Calculated properties

With PBEsol, we obtain for Si: silicon with 1 Ga added and 3 Si removed, structure a61d09 an energy from the start of -0.52 eV.